Simulation summary

low-cristobalite SiO2(101) (single-silanol coverage: 4.9 nm⁻²), band of the bend of OH bonded to Hf and Si (one mode per cell) at the reacting site after the step O-HfCl3* + tBuOH → O-HfCl2(OtBu)* + HCl (earlier: HfCl4 binds at O-H and loses Cl as HCl), cell covering 1.6 square nanometres / r2SCAN+rVV10 (remark: not checked against measurements; the product may have lower forms) / absolute IR intensity A per cell (E-field perpendicular to the surface): 280 km/mol
gas-phase dissociative electron attachment e⁻ + NbPhF4 → NbPhF3⁻ + F / r2SCAN-D4//ωB97X-D3(BJ) (remark: not checked against measurements; a ground state's spin is unsure) / thermodynamic energy threshold E_thr at 0 K: 4.32 eV
otherwise bare Si(001)-2×1 surface with a full top layer of As atoms, neutral S atom on Si's site, cell cross-section 2.36 nm² parallel to the surface / r2SCAN+rVV10 / d̄(S–host), fourth layer, under-row site: 2.40 Å / mean bond length ⟨d(S–host)⟩ for S at a site in the 6th atomic layer: 2.46 Å / ⟨d(S–host)⟩, layer 9: 2.46 Å
Ge(001) with an overlayer of GeO2, Ge atom (bonded to 4 O at 1.71 to 1.91 Å; 3.2 Å from the defect's centre; 3.2 Å into the amorphous GeO2 from the interface) at an O vacancy (charge 0; 4.9 Å into the amorphous GeO2 from the interface) in a stack / HSE06 ΔSCF (remark: atoms' shifts narrowly missed their lab check; one small model of the interface; atoms move off their sites; without the defect, a final state kept from drawing electrons into an empty level; not converged with the cell's size) / XPS binding-energy shift of Ge 2p from the same atom's defect-free value: 0.01 eV
gaseous SiCl3(OtBu), name: (tert-butoxy)trichlorosilane / binary-encounter-Bethe (BEB) theory on G0W0 levels//ωB97X-D3(BJ) (remark: this method missed its lab check) / peak electron-impact TICS: 25.2 Å²
non-polar orthorhombic (Pbcn) HfO2 with uncompensated vacancies on 3.12% of the O sites, clamped to the polar phase's (111) plane at +2% biaxial strain, in its own lowest orientation, Hf32O62 cell / HSE06 on r2SCAN+rVV10 geometries (remark: not checked against measurements) / HOMO energy relative to the polar Pca2_1 film, anion-aligned: -0.01 eV / ΔE_CBM vs polar Pca21 film (anion alignment): -0.07 eV
NiCl2* dissociation into NiCl* and Cl* on Si-terminated NiSi2(111) with 6.1 preadsorbed I atoms per nm², 1.15 nm² of surface per periodic cell / rev-vdW-DF2 (remark: this method missed its lab check on clean surfaces' barriers; any barrier to entering the layer is left out; further bonds break past the saddle) / Ea,app (from the gas-phase reactant): -2.86 eV
the gas-phase dissociative electron attachment e⁻ + PdF(acac) → Pd(acac) + F⁻, acac: acetylacetonato / PBE0-D3(BJ)//ωB97X-D3(BJ) (remark: not checked against measurements) / thermodynamic energy threshold E_thr at 0 K: 0.24 eV
zircon-type ZrSiO4, F replacing O (F_{O}), total magnetization (μB): 1 for q = 0, 0 for q = -1, metastable minimum for q = 0 / HISS (remark: one charge is never the lowest (negative U); such values missed their lab check) / PL band width W(0 K) for hole capture by the -1 state: 0.80 eV
p(2×2) asymmetric-dimer reconstruction of clean Ge(100), Al atom (in AlCl2; bonded to 2 Cl, and to 2 Ge of the surface) of the adsorbed product of the step AlCl3 → AlCl2* + Cl*, at a coverage of 0.78/nm² / r2SCAN on r2SCAN+rVV10 geometries (remark: the product may have lower forms) / Bader charge on Al in the ground state: 2.15 e / Bader atomic charge q(Al) in the core-hole final state, hole charge counted: 1.50 e / gain in QTAIM electron population of the adsorbate due to the core hole (exaggerates the charge transfer): 1.27
O3* dissociation to O2* + O* on O/Ir(211) with an initial coverage of 9.1 O atoms/nm², 1.09 nm² of surface per periodic cell / harmonic transition-state theory on RPBE//rev-vdW-DF2 (remark: the layer rearranges into a higher form than its reference, and a lower one may exist; the layer has a lower arrangement that the search missed; the search may have missed a lower arrangement of the layer; no saddle, as the path falls straight to the products) / 300 °C reverse rate constant per site at unit coverages, log10(k/s⁻¹): -7.3
AlN(0001) with 3/4 ML of F (1 ML = one per top-layer Al atom), surface Al atom (bonded to 3 N and F; 1.8 Å below the adsorbate-free surface's top heavy atom) beside intact adsorbed BCl3, at a coverage of 1.00/nm² / r2SCAN ΔSCF on r2SCAN+rVV10 geometries (remark: its lab check passed, but had no case like this; the slab has an unscreened polarization field; a bond of the surface opens) / final-state contribution to the Al 2p3/2 core-level shift relative to the substrate peak: 0.28 eV